Calculated properties

Crystal, Space group, System, Theory, Remark, Specific surface energy [J/m2]
FeNi₂, #63, "(001) facet, thickness t = 5.2 Å", HSE06, doubtful: it includes the strain energy of another functional's geometry, 2.1